C₁₄H₁₈CuMo₄N₁₀O₁₃ [P1̄] by r2SCAN+rVV10 -> net magnetic moment of the monolayer 1 μB per formula unit, layer thickness d (between outermost atomic centres) 14.95 Å, center-to-center distance between adjacent layers in the bulk 9.84 Å, shortest interlayer contact 2.24 Å
TaV3Se8 [R-3m] by r2SCAN+rVV10 -> net magnetic moment of the monolayer 4.1 μB per formula unit, layer thickness d (between outermost atomic centres) 3.12 Å, lattice strain on going from bulk to free-standing monolayer 0.0 %, center-to-center distance between adjacent layers in the bulk 6.31 Å, shortest interlayer contact 3.74 Å
BaSrPdGa [R3m] by r2SCAN+rVV10 -> net magnetic moment of the monolayer 0.45 μB per formula unit, layer thickness d (between outermost atomic centres) 3.99 Å, lattice strain on going from bulk to free-standing monolayer 1.0 %, center-to-center distance between adjacent layers in the bulk 8.23 Å, shortest interlayer contact 4.82 Å
PtVSe₄ [Cm] by r2SCAN+rVV10 -> net magnetic moment of the monolayer 1 μB per formula unit, layer thickness d (between outermost atomic centres) 3.31 Å, center-to-center distance between adjacent layers in the bulk 6.10 Å, shortest interlayer contact 3.55 Å